[LDA] Sr3Ca3As4P2 (space group P-62m) (remark: doubtful: it includes the strain energy of another functional's geometry): energy of mixing from Ca3As2P and Sr3As2P in the P-62m structure = 13.73 meV/atom